| Formula | Symmetry | Case | Theory | Result | experimental value |
|---|---|---|---|---|---|
| HfZr₂N₃ | P3̄m1 | O-on-N substitution (next to 3 Hf and 3 Zr), 1 of 12 replaced | PBEsol | lattice constant a 3.205 Å; lattice constant c 7.871 Å; mean distance from the doped site to its 6 nearest neighbours 2.324 Å; change in volume per atom 0.074 % | - |
| MgAu | R3̄m | - | PBEsol | lattice constant a 4.602 Å; lattice constant c 5.640 Å; density 10.66 g/cm³; mean distance to the nearest neighbour 2.818 Å; mean distance from Au to its 8 nearest neighbours 2.819 Å | - |
| CdSiS3 | P3m1 | - | PBE+D3(BJ) | lattice constant a 3.461 Å; lattice constant c 9.178 Å; density 4.129 g/cm³; mean distance to the nearest neighbour 2.417 Å; mean spacing of the layers 9.178 Å | - |
| YCoGa5 | P4/mmm | - | PBE | lattice constant a 4.227 Å; lattice constant c 6.840 Å | a = 4.218, c = 6.805 Å (HoCoGa5 type) |
| TiTaAlC | P3̄m1 | - | PBEsol | lattice constant a 3.054 Å; lattice constant c 13.76 Å | - |
| Ba₂RuSnO₆ | P4/mmm | Cr-on-Sn substitution, 1 of 4 replaced | PBEsol | lattice constant a 4.001 Å; lattice constant c 8.099 Å; mean distance from the doped site to its 6 nearest neighbours 1.953 Å; change in volume per atom -2.152 % | - |
| ZrTiSn₂S₈ | P3m1 | - | PBE+D3(BJ) | lattice constant a 3.590 Å; lattice constant c 22.80 Å | - |
| MoSeTe | R3m | S-on-Te substitution, 1 of 16 replaced | r2SCAN+D3(BJ) | lattice constant a 3.410 Å; lattice constant c 20.26 Å; mean distance from the doped site to its 3 nearest neighbours 2.401 Å; change in volume per atom -0.757 % | - |
| fcc cobalt | - | substitutional Ni impurity, dopant: Ni, 6.25% | PBEsol | lattice constant a 3.461 Å; mean distance from the doped site to its 12 nearest neighbours 2.450 Å; change in volume per atom -0.159 % | - |
| In4GaAlN6 | P3m1 | Sn substituting for In (site 1 of 4), 25% Sn | LDA | lattice constant a 3.364 Å; lattice constant c 16.78 Å; mean distance from the doped site to its 4 nearest neighbours 2.145 Å; change in volume per atom 1.572 % | - |
| SnPtSSe₃ | C2/m | - | rev-vdW-DF2 | lattice constant a 23.16 Å; lattice constant b 3.767 Å; lattice constant c 6.518 Å; density 7.075 g/cm³; mean distance to the nearest neighbour 2.518 Å; β of the conventional cell 105.8 ° | - |
| tungsten | Im3̄m | substitutional Hf impurity, 1 of 32 replaced | PBEsol | lattice constant a 3.162 Å; mean distance from the doped site to its 8 nearest neighbours 2.776 Å; change in volume per atom 0.715 % | - |
| IrPdSi2 | Pmn21 | - | PBEsol | lattice constant a 3.498 Å; lattice constant b 5.424 Å; lattice constant c 6.035 Å | - |
| ordered Hg₀.₂Zn₀.₈Te | R3m | - | PBE | lattice constant a 4.435 Å; lattice constant c 54.44 Å | - |
| HgZrS₃ | R3̄c | - | PBEsol | lattice constant a 6.594 Å; lattice constant c 17.65 Å; density 5.816 g/cm³; mean distance to the nearest neighbour 2.487 Å; shortest distance between two atoms 2.473 Å | - |
| LiPt₂ | Fd3̄m | Bi-on-Li substitution, dopant: Bi, 25% | r2SCAN | lattice constant a 7.479 Å; mean distance from the doped site to its 16 nearest neighbours 3.184 Å; change in volume per atom 4.105 % | - |
| ordered InP₀.₅Sb₀.₅ | P3m1 | - | PBE | lattice constant a 4.440 Å; lattice constant c 7.330 Å; density 5.074 g/cm³; mean distance to the nearest neighbour 2.661 Å; shortest distance between two atoms 2.589 Å | - |
| monoclinic HfO2 | P21/c | Cu substituting for Hf, 1 in 8 | PBE | lattice constant a 5.154 Å; lattice constant b 5.164 Å; lattice constant c 5.353 Å; mean distance from the doped site to its 7 nearest neighbours 2.168 Å; change in volume per atom -0.845 % | - |
| ordered MoSe₀.₅Te₁.₅ | P3m1 | S-on-Se substitution, 1 of 4 replaced | rev-vdW-DF2 | lattice constant a 3.466 Å; lattice constant c 13.76 Å; mean distance from the doped site to its 3 nearest neighbours 2.443 Å; change in volume per atom -0.788 % | - |
| indium(III) antimonide-I | - | - | r2SCAN | lattice constant a 6.558 Å; density 5.571 g/cm³; mean distance to the nearest neighbour 2.840 Å; shortest distance between two atoms 2.840 Å | a = 6.478 Å (300 K), density = 5.78 g/cm³ (cubic) |
| NaZnAs | P4/nmm | Pb-on-Zn substitution, 1 of 8 replaced | PBEsol | lattice constant a 4.252 Å; lattice constant c 7.064 Å; mean distance from the doped site to its 4 nearest neighbours 2.833 Å; change in volume per atom 6.749 % | - |
| BaAl₄ | I4/mmm | Rb-on-Ba substitution, 1 of 5 replaced | PBEsol | lattice constant a 4.504 Å; lattice constant c 11.38 Å; mean distance from the doped site to its 16 nearest neighbours 3.543 Å; change in volume per atom 0.173 % | - |
| Ga4TeSe2S | P3m1 | Hg substituting for Ga (site 1 of 4), 1 in 16 | PBE+D3(BJ) | lattice constant a 3.848 Å; lattice constant c 15.66 Å; mean distance from the doped site to its 4 nearest neighbours 2.626 Å; change in volume per atom 0.017 % | - |
| 2H-copper indium oxide | - | Co-on-In substitution, 1 of 8 replaced | PBEsol | lattice constant a 3.255 Å; lattice constant c 11.47 Å; mean distance from the doped site to its 6 nearest neighbours 1.962 Å; change in volume per atom -3.818 % | - |